Computed values

We ran binary-encounter-Bethe (BEB) theory on G0W0 levels//ωB97X-D3(BJ) on gaseous ReF5 (name: rhenium pentafluoride) (remark: not checked against measurements) and found that its peak total electron-impact ionisation cross-section is 10.3 Å² and its incident electron energy at maximum ionization cross section is 114 eV.
When gaseous TiCl3(hmds) (name: (bis(trimethylsilyl)amido)trichlorotitanium) is calculated with binary-encounter-Bethe (BEB) theory on G0W0 levels//ωB97X-D3(BJ) (remark: not checked against measurements), the peak total electron-impact ionisation cross-section is 41.4 Å² and the incident electron energy at maximum ionization cross section is 70 eV.
We ran binary-encounter-Bethe (BEB) theory on Hartree-Fock orbitals with an ωB97M-V threshold on gaseous Si(iBu)F3 (name: trifluoro(isobutyl)silane) (remark: this method missed its lab check) and found that its peak total electron-impact ionisation cross-section is 14.6 Å².
When gaseous Mo(CO)2(CNMe) (name: dicarbonyl(methyl isocyanide)molybdenum) is calculated with binary-encounter-Bethe (BEB) theory on G0W0 levels//ωB97X-D3(BJ) (remark: not checked against measurements), the peak total electron-impact ionisation cross-section is 21.4 Å² and the incident electron energy at maximum ionization cross section is 74 eV.
We ran binary-encounter-Bethe (BEB) theory on G0W0 levels//ωB97X-D3(BJ) on gaseous SO2Cl (name: chlorodioxosulfur) (remark: this method missed its lab check) and found that its peak total electron-impact ionisation cross-section is 8.72 Å².
When gaseous InMe(OH) (name: hydroxo(methyl)indium) is calculated with binary-encounter-Bethe (BEB) theory on G0W0 levels//ωB97X-D3(BJ) (remark: this method missed its lab check), the peak total electron-impact ionisation cross-section is 10.1 Å².
We ran binary-encounter-Bethe (BEB) theory on G0W0 levels//ωB97X-D3(BJ) on gaseous Y(NCO)3 (name: tris(isocyanato)yttrium) (remark: not checked against measurements) and found that its peak total electron-impact ionisation cross-section is 18.0 Å² and its incident electron energy at maximum ionization cross section is 89 eV.
When gaseous TiOI (name: iodooxotitanium) is calculated with binary-encounter-Bethe (BEB) theory on G0W0 levels//ωB97X-D3(BJ) (remark: not checked against measurements), the peak total electron-impact ionisation cross-section is 11.2 Å² and the incident electron energy at maximum ionization cross section is 64 eV.
We ran binary-encounter-Bethe (BEB) theory on G0W0 levels//ωB97X-D3(BJ) on gaseous GaMe(OH) (name: hydroxo(methyl)gallium) (remark: this method missed its lab check) and found that its peak total electron-impact ionisation cross-section is 8.68 Å².
When gaseous VCl3(NHMe) (name: trichloro(methylamido)vanadium) is calculated with binary-encounter-Bethe (BEB) theory on G0W0 levels//ωB97X-D3(BJ) (remark: not checked against measurements), the peak total electron-impact ionisation cross-section is 19.2 Å² and the incident electron energy at maximum ionization cross section is 73 eV.
We ran binary-encounter-Bethe (BEB) theory on G0W0 levels//ωB97X-D3(BJ) on gaseous SiF3(NHMe) (name: trifluoro(methylamino)silane) (remark: this method missed its lab check) and found that its peak total electron-impact ionisation cross-section is 10.6 Å².
We ran binary-encounter-Bethe (BEB) theory on G0W0 levels//ωB97X-D3(BJ) on gaseous GeH2Me2 (name: dimethylgermane) (remark: this method missed its lab check) and found that its peak total electron-impact ionisation cross-section is 10.9 Å².
When gaseous CdI (name: cadmium monoiodide) is calculated with binary-encounter-Bethe (BEB) theory on Hartree-Fock orbitals with an ωB97M-V threshold (remark: this method missed its lab check), the peak total electron-impact ionisation cross-section is 10.0 Å².
We ran binary-encounter-Bethe (BEB) theory on G0W0 levels//ωB97X-D3(BJ) on gaseous AlMe(Me-amd) (name: (N,N'-dimethylacetamidinato)(methyl)aluminium) (remark: this method missed its lab check) and found that its peak total electron-impact ionisation cross-section is 22.6 Å².
When gaseous BrF (name: bromine monofluoride) is calculated with binary-encounter-Bethe (BEB) theory on Hartree-Fock orbitals with an ωB97M-V threshold (remark: this method missed its lab check), the peak total electron-impact ionisation cross-section is 4.71 Å².
We ran binary-encounter-Bethe (BEB) theory on G0W0 levels//ωB97X-D3(BJ) on gaseous ZnCl2(PH3) (name: dichloro(phosphine)zinc) (remark: this method missed its lab check) and found that its peak total electron-impact ionisation cross-section is 14.6 Å².
We ran binary-encounter-Bethe (BEB) theory on Hartree-Fock orbitals with an ωB97M-V threshold on gaseous InCl(OEt) (name: chloro(ethoxo)indium) (remark: this method missed its lab check) and found that its peak total electron-impact ionisation cross-section is 13.6 Å².
When gaseous Li(Me-amd) (name: (N,N'-dimethylacetamidinato)lithium) is calculated with binary-encounter-Bethe (BEB) theory on G0W0 levels//ωB97X-D3(BJ) (remark: this method missed its lab check), the peak total electron-impact ionisation cross-section is 18.8 Å².
When gaseous GeHF2 (name: difluorogermyl radical) is calculated with binary-encounter-Bethe (BEB) theory on G0W0 levels//ωB97X-D3(BJ) (remark: this method missed its lab check), the peak total electron-impact ionisation cross-section is 5.68 Å².
We ran binary-encounter-Bethe (BEB) theory on Hartree-Fock orbitals with an ωB97M-V threshold on gaseous CClBrI2 (name: bromochlorodiiodomethane) (remark: this method missed its lab check) and found that its peak total electron-impact ionisation cross-section is 18.5 Å².
We ran binary-encounter-Bethe (BEB) theory on G0W0 levels//ωB97X-D3(BJ) on gaseous WF2(OH) (name: difluoro(hydroxo)tungsten) (remark: not checked against measurements; a ground state's spin is unsure) and found that its peak total electron-impact ionisation cross-section is 9.65 Å² and its incident electron energy at maximum ionization cross section is 93 eV.
When gaseous InH(NMe2)2 (name: bis(dimethylamido)hydridoindium) is calculated with binary-encounter-Bethe (BEB) theory on Hartree-Fock orbitals with an ωB97M-V threshold (remark: this method missed its lab check), the peak total electron-impact ionisation cross-section is 20.1 Å².
When gaseous SnMeF3 (name: trifluoro(methyl)tin) is calculated with binary-encounter-Bethe (BEB) theory on G0W0 levels//ωB97X-D3(BJ) (remark: this method missed its lab check), the peak total electron-impact ionisation cross-section is 9.34 Å².
We ran binary-encounter-Bethe (BEB) theory on G0W0 levels//ωB97X-D3(BJ) on gaseous CHCl3 (name: trichloromethane) (remark: this method missed its lab check) and found that its peak total electron-impact ionisation cross-section is 12.3 Å².
When gaseous ZnCl2(OMe2) (name: dichloro(dimethyl ether)zinc) is calculated with binary-encounter-Bethe (BEB) theory on G0W0 levels//ωB97X-D3(BJ) (remark: this method missed its lab check), the peak total electron-impact ionisation cross-section is 16.6 Å².
When gaseous YH(NMe2)2 (name: bis(dimethylamido)hydridoyttrium) is calculated with binary-encounter-Bethe (BEB) theory on Hartree-Fock orbitals with an ωB97M-V threshold (remark: not checked against measurements), the peak total electron-impact ionisation cross-section is 20.8 Å² and the incident electron energy at maximum ionization cross section is 73 eV.
We ran binary-encounter-Bethe (BEB) theory on G0W0 levels//ωB97X-D3(BJ) on gaseous CH2 (name: methylene) (remark: this method missed its lab check) and found that its peak total electron-impact ionisation cross-section is 2.90 Å².
We ran binary-encounter-Bethe (BEB) theory on G0W0 levels//ωB97X-D3(BJ) on gaseous SiHMeCl2 (name: dichloro(methyl)silane) (remark: this method missed its lab check) and found that its peak total electron-impact ionisation cross-section is 13.2 Å².
We ran binary-encounter-Bethe (BEB) theory on G0W0 levels//ωB97X-D3(BJ) on gaseous PCl2(NCO) (name: dichloro(isocyanato)phosphine) (remark: this method missed its lab check) and found that its peak total electron-impact ionisation cross-section is 14.2 Å².
When gaseous SiHFClI (name: chlorofluoroiodosilane) is calculated with binary-encounter-Bethe (BEB) theory on Hartree-Fock orbitals with an ωB97M-V threshold (remark: this method missed its lab check), the peak total electron-impact ionisation cross-section is 11.6 Å².
We ran binary-encounter-Bethe (BEB) theory on G0W0 levels//ωB97X-D3(BJ) on gaseous GeCl2(NCMe) (name: (acetonitrile)dichlorogermanium) (remark: this method missed its lab check) and found that its peak total electron-impact ionisation cross-section is 17.7 Å².
When gaseous FeCl(CO)4 (name: tetracarbonylchloroiron) is calculated with binary-encounter-Bethe (BEB) theory on G0W0 levels//ωB97X-D3(BJ) (remark: not checked against measurements), the peak total electron-impact ionisation cross-section is 18.7 Å² and the incident electron energy at maximum ionization cross section is 94 eV.